First-principles data

| Compound | Space group | Case | Method | Remark | Bulk elastic modulus [GPa] | experimental value |
|---|---|---|---|---|---|---|
| K5AgO2Po | P4/mmm, No. 123 | - | HISS | - | 23 | - |
| Zr2OsSi2 | C2/m | - | DFT (r2SCAN) | - | 177 | - |
| MoIrSi | P-62m | - | MACE-MPA-0 (machine-learned potential) | - | 285 | - |
| TaNi4 | R-3m | - | PET-OMat-S (machine-learned potential) | - | 180 | - |
| Pb3Sn3S2Se4 | P-3m1, No. 164 | - | DFT (r2SCAN) | - | 54 | - |
| CsSrBi | P4/nmm | at 3 GPa | DFT-PBEsol | - | 26 | - |
| SrIn2CdCl6 | R3, No. 146 | - | PET-OMAD-S (machine-learned potential) | - | 22 | - |
| HfZr2Pt4Ge4 | Immm | - | PET-OMat-S (machine-learned potential) | - | 164 | - |
| Al2SSeTe | Cm, No. 8 | - | hybrid DFT (HSE06) | - | 28 | - |
| Co2PtAl4 | R-3m, No. 166 | - | DFT (r2SCAN) | - | 166 | - |
| hexagonal close-packed Al | - | - | PET-MAD-S 1.6 (machine-learned potential) | - | 86 | Al (fcc, Fm-3m): bulk modulus = 76 GPa (298 K, from elastic constants) |
| Na2ScSbS4 | P2/m, No. 10 | - | DFT-PBEsol | - | 51 | - |
| Ba4As2S | Fd-3m, No. 227 | - | PET-OMAD-S (machine-learned potential) | - | 28 | - |
| Fe3CoSi4 | R3, No. 146 | - | MACE-MPA-0 (machine-learned potential) | - | 206 | - |
| Cd2ZnSb2 | P3m1 | - | PET-MAD-S 1.6 (machine-learned potential) | - | 46 | - |
| La3CuTiS7 | P63, No. 173 | - | DFT-PBEsol | - | 66 | - |
| HfZrZn12In2 | I4/mmm, No. 139 | using the HfZrPd12In2 cell parameters | DFT-PBEsol | - | 109 | - |
| Sr4AgCu3 | Pmm2 | - | MACE-MPA-0 (machine-learned potential) | - | 26 | - |
| BaBiS3 | Pm-3m | - | DFT (r2SCAN) | - | 52 | - |
| ZrAgGa | P63/mmc, No. 194 | - | PET-OMat-S (machine-learned potential) | - | 103 | - |
| CsAgCdTe2 | I-4m2, No. 119 | - | BLYP | - | 17 | - |
| W3Pt2Ni | P4/mmm, No. 123 | - | PET-OMat-S (machine-learned potential) | - | 269 | - |
| Cd7ZnSeTe7 | R3m, No. 160 | - | MACE-MPA-0 (machine-learned potential) | - | 35 | - |
| Ba2Ga7Sn | P-4m2, No. 115 | - | PET-OMat-S (machine-learned potential) | - | 42 | - |
| CrMnSb2O8 | Cmmm | - | PET-OMat-S (machine-learned potential) | - | 164 | - |
| Sr3PbS4 | P4/mmm | - | DFT-PBEsol | - | 55 | - |
| Ti2V3Mo | R-3m, No. 166 | - | DFT-PBEsol | - | 174 | - |
| RhNiCu2Al4 | Imm2, No. 44 | - | SevenNet-l3i5 (machine-learned potential) | doubtful: it relaxed to a cell whose proportions differ from the given one's by over 8% | 137 | - |
| TiMoRu2 | P4/mmm, No. 123 | - | PET-MAD-S 1.6 (machine-learned potential) | - | 193 | - |
| TaMnIr6 | P4/mmm, No. 123 | - | MACE-MPA-0 (machine-learned potential) | - | 331 | - |
| Na2Nb2Se3S | P3m1, No. 156 | - | DFT (r2SCAN) | - | 73 | - |
| Mg5Ag6Pb | Immm | - | DFT-PBEsol | - | 70 | - |